Computed values

crystal, space group, system, method, volume [Å^3/atom]
ordered In0.5Ga0.5P0.5Sb0.5, "Pmm2, #25", -, SevenNet-l3i5+D3(BJ) (machine-learned potential), 27
C1 O8 Si3, "C2, #5", -, DFT (PBEsol), 12
MgZnO2, P4/mmm, +3% biaxial strain in the (001) plane, WC, 10
Si5 Sn1, "P3m1, #156", +1% (0001) biaxial strain, DFT (PBE), 23